r2SCAN run on tetragonal CrMn2Zn in #123 finished: density of states at the Fermi level = 0.51 per eV per atom
r2SCAN run on orthorhombic AgSn5 in #65 finished: density of states at the Fermi level = 0.50 per eV per atom